Computed values

Compound & System & Method & Result \\
\hline
the reactant complex of the gas-phase abstraction WOCl4 + SiCl3 → WOCl3 + SiCl4 & doublet & ωB97X-D3(BJ) & W-Cl bond length (bond that breaks during the reaction) 2.30 Å; MBO(W–Cl) for the bond broken during the reaction 1.08; Si–Cl separation for the bond created by the reaction 3.34 Å; Mayer bond order (MBO) of the Si–Cl bond created during the reaction 0.03 \\
the reactant complex of the gas-phase reaction WCl5 + Si(O)(OSiH3)2 → W(OSiCl(OSiH3)2)Cl4 & doublet; second reactant: a molecular model of a silanone, which is an Si=O; surface modeled: silica & ωB97X-D3(BJ) & W-Cl bond length (bond that breaks during the reaction) 2.49 Å; MBO(W–Cl) for the bond broken during the reaction 0.61; W–O separation for the bond created by the reaction 3.80 Å; Mayer bond order (MBO) of the W–O bond created during the reaction 0.00; Si–Cl separation for the bond created by the reaction 2.27 Å; Mayer bond order (MBO) of the Si–Cl bond created during the reaction 0.61 \\
gas-phase reaction WCl5 + Si(OOH)(OSiH3)3 → W(OOSi(OSiH3)3)Cl4 + HCl & second reactant: a molecular model of a hydroperoxide; surface modeled: silica & ωB97X-D3(BJ) & d(W-Cl) for the reacting bond of reactant 1 2.30 Å; MBO(W–Cl) for the reacting bond in the first reactant 1.10; Hirshfeld charge of W in the first reactant 0.51 e; reacting H-O bond distance in reactant 2 0.97 Å; MBO of the reacting H–O bond in reactant 2 0.96 \\